Simulation summary

With GGA-PBEsol, we obtain for tetragonal LiBa2 (No. 140) a formation enthalpy of 0.0 eV atom⁻¹.
Calculations on SrLaCo (Cmcm) with MACE-MPA-0 (machine-learned potential) yield an arithmetic mean of the Voigt and Reuss shear moduli of 5.33 GPa, a VRH-averaged elastic modulus E of 13.82 GPa, a ν (Hill average) of 0.295, a longitudinal wave speed c_L in a polycrystal of 1.971 km s⁻¹, an isotropic aggregate V_S of 1.062 km s⁻¹ and a Debye temperature from elastic constants of 109.6 K.
With GW (G0W0 from HSE06), we obtain for rhombohedral Mg2BaSb2O8 (No. 148) (with the lattice vectors of BaMg2As2O8) a calculated bandgap energy of 5.2 eV.
Calculations on tetragonal CdNi6Ta (No. 123) with HSE yield a calculated bandgap energy of 0.0 eV.